Simulation summary

| formula | symmetry | system | method | ionization energy [eV] |
|---|---|---|---|---|
| lanthanum copper oxysulfide (100) | P4/nmm | t_film = 5.9 Å | r2SCAN meta-GGA | 3.60 |
| Al₃P₂As (112̄0) | P3m1 | t_film = 5.9 Å | AM05 | 5.25 |
| MgTe₃ (100) | P4̄2₁m | t_film = 3.9 Å | r2SCAN meta-GGA | 5.05 |
| Li₃Cl₂I (110) | I4/mmm | t_film = 8.2 Å | DFT (PBEsol) | 6.45 |